r2SCAN meta-GGA gives Cr substituting for Ir in IrO2 (Pa-3) (1 in 8) a degree of spin polarisation around EF of 1.36 %.